DFT results

DFT (PBEsol) gives Al_Pt in L12 PtNi3 (space group Pm-3m) (1 in 8) a substitution energy E_sub of -1.31 eV.
MACE-MPA-0 (machine-learned potential) gives Bi_Nb (next to 5 Au and 9 Nb) in Nb3Au2 (space group I4/mmm) (1 in 15) a substitution energy E_sub of 1.32 eV.
GW (G0W0@HSE06) gives neutral V_O (site 1 of 4) in Sr3Al2Hf3O12 (space group R3) (40-atom cell) a theoretical highest occupied to lowest unoccupied eigenvalue gap of 3.889 eV.
DFT (PBEsol) predicts that Heusler MnRu2Ga (space group Fm-3m) (remark: not the ground state) has a density of states N(E) averaged over approximately E_F ± 0.4 eV of 0.454 states/eV per atom, a spin polarisation of the electronic states near the Fermi level of 57.71 % and a highest spin magnetic moment among all atomic sites of 2.494 Bohr magnetons.
HISS+SOC predicts that CsClF2 (space group C2/m) has a theoretical minimum vertical band gap of 6.714 eV.
r2SCAN meta-GGA predicts that O_N in NaTaN2 (space group I-42d) (1 in 16) has a cell parameter a of 5.270 Å, a c lattice constant of 8.984 Å, an average distance from the impurity site to the 2 nearest atoms of 1.980 Å and a change in cell volume per atom of -0.024 %.
optB88-vdW gives PtCu4 (space group I4/mmm) (remark: doubtful: it includes the strain energy of another functional's geometry) a ΔH_f of -0.03 eV atom⁻¹.
DFT (PBEsol) predicts that Ca4PtAu (space group P4/mmm) has a density of states N(E) averaged over approximately E_F ± 0.2 eV of 0.431 states/eV per atom, a Hill shear modulus of 14.65 GPa, a Hill-averaged Young's modulus of 39.38 GPa, an elastic modulus C11 of 61.27 GPa, an elastic modulus C12 of 44.20 GPa and an elastic modulus C13 of 21.74 GPa.
r2SCAN meta-GGA gives N_O (site 3 of 4) in YScTi2O7 (space group C2) (7.14% N) a cell parameter a of 6.584 Å, a cell length b of 9.162 Å, a c lattice constant of 5.229 Å, an average distance from the impurity site to the 2 nearest atoms of 1.902 Å and a change in cell volume per atom of 1.129 %.
r2SCAN+rVV10 predicts that a neutral Ir-on-Mg antisite (site 1 of 3) in CaMg4Ir (space group Pmma) (24-atom cell, from the pure elements) (remark: doubtful: it includes the strain energy of another functional's geometry) has a defect formation energy of 0.51 eV.
PET-OMat-S (machine-learned potential) gives Hf2NiAg3 (space group P4mm) a compression modulus of 127 GPa.
r2SCAN+rVV10 predicts that I_Te (site 3 of 3) in SiTe (silicon monotelluride) (space group P-3m1) (1 in 24) has a substitution energy E_sub of 0.36 eV.
MACE-MPA-0+D3(BJ) (machine-learned potential) predicts that Ca2PbI6 (space group P-31m) has a ΔH_f of -1.65 eV atom⁻¹.
r2SCAN meta-GGA gives DyCuOSe (100) (space group P4/nmm) (3.8 Å film) (remark: not the ground state) a surface formation energy of 0.57 J/m².
HSE06 hybrid DFT gives a (100) surface slab of Ca3Mg2Zn2 (about 11 Å thick (on the ordered crystal's own axes), with Cd for the outermost Mg) a theoretical energy band gap of 0.00 eV.
HISS gives Zr_Ti in L12 TiPt3 (12.5% Zr) a density of states N(E) averaged over approximately E_F ± 0.4 eV of 0.268 states/eV per atom.